Simulation summary

With r2SCAN+rVV10, we obtain for a surface Si atom (bonded to 3 Si, and to Si of the adsorbate; level with the adsorbate-free surface's top heavy atom) beside the adsorbed product of the step Si-H* + Si2Cl6 → Si-Si(SiCl3)Cl2* + HCl (SiCl3 = trichlorosilyl) on silicon (100) surface in the 2×1 reconstruction with one hydrogen atom bonded to each dimer atom (coverage 0.85 per nm²) (remark: the product may have lower forms) a shortest Si–Si bond of 2.36 Å, a largest bond length d(Si–Si) of 2.42 Å and a silicon–silicon bond length to the adsorbed species of 2.35 Å.